At the B2GP-PLYP-D3(BJ)//ωB97X-D3(BJ) level, the gas-phase dissociative electron attachment e⁻ + TiH(NHMe)3 → TiH(NHMe)2 + NHMe⁻ (remark: not checked against measurements) shows a thermochemical threshold energy at 0 K of 3.43 eV.

According to ωB97M-V//ωB97X-D3(BJ), the gas-phase ion-pair formation e⁻ + NHtBu → NtBu⁺ (rearranged) + H⁻ + e⁻ (parent molecule: tert-butylaminyl radical) (remark: not checked against measurements) has a thermochemical threshold energy at 0 K of 8.88 eV.

At the r2SCAN-D4//ωB97X-D3(BJ) level, the gas-phase dissociative electron attachment e⁻ + Ta(NEtMe)3 → Ta(NEtMe)2⁻ + NEtMe (remark: not checked against measurements; a ground state's spin is unsure) shows a thermochemical threshold energy at 0 K of 3.41 eV.

According to B2GP-PLYP-D3(BJ)//ωB97X-D3(BJ), the gas-phase dissociative electron attachment e⁻ + Zr(MeCp)Me(OMe) → ZrMe(OMe)⁻ + MeCp (remark: not checked against measurements; spin-contaminated) has a thermochemical threshold energy at 0 K of 4.21 eV.

At the CCSD(T)//ωB97X-D3(BJ) level, the gas-phase dissociative electron attachment e⁻ + Si(vinyl)Cl3 → SiCl3⁻ + C2H3 (remark: not checked against measurements) shows a thermochemical threshold energy at 0 K of 1.41 eV.

At the r2SCAN-D4//ωB97X-D3(BJ) level, the gas-phase ion-pair formation e⁻ + GeCl2(SMe2) → GeCl2⁻ + Me2S⁺ + e⁻ (remark: not checked against measurements) shows a thermochemical threshold energy at 0 K of 7.74 eV.

According to B2GP-PLYP-D3(BJ)//ωB97X-D3(BJ), the gas-phase dissociative ionization e⁻ + ScCl3(OH2) → ScCl3 + H2O⁺ + 2 e⁻ (remark: not checked against measurements) has a thermochemical threshold energy at 0 K of 13.75 eV.

At the ωB97M-V//ωB97X-D3(BJ) level, the gas-phase ion-pair formation e⁻ + IrF3Cl → IrF2Cl⁺ + F⁻ + e⁻ (remark: not checked against measurements; a ground state's spin is unsure) shows a thermochemical threshold energy at 0 K of 10.54 eV.

At the r2SCAN-D4//ωB97X-D3(BJ) level, the gas-phase dissociative electron attachment e⁻ + W(CO)2(N2) → W(CO)2⁻ + N2 (remark: not checked against measurements) shows a thermochemical threshold energy at 0 K of -0.02 eV.

At the CCSD(T)//ωB97X-D3(BJ) level, the gas-phase dissociative ionization e⁻ + HNEt2 → NHEt⁺ (rearranged) + C2H5 + 2 e⁻ (parent molecule: diethylamine) shows a thermochemical threshold energy at 0 K of 8.82 eV.

At the PBE0-D3(BJ)//ωB97X-D3(BJ) level, the gas-phase dissociative ionization e⁻ + GeHI2 → GeI2 + H⁺ + 2 e⁻ (remark: not checked against measurements) shows a thermochemical threshold energy at 0 K of 15.12 eV.

According to ωB97M-V//ωB97X-D3(BJ), LaHCl⁻ formation by electron attachment to gas-phase LaHCl2 with loss of a neutral chlorine atom (remark: not checked against measurements) has a thermochemical threshold energy at 0 K of 4.38 eV.